{"formula": "MgHg2Se2S", "sg": "P1", "xc": "N12", "excess enthalpy over a mechanical mixture of Cm MgHg2S3 and Cm MgHg2Se3 [meV atom⁻¹]": -0.032}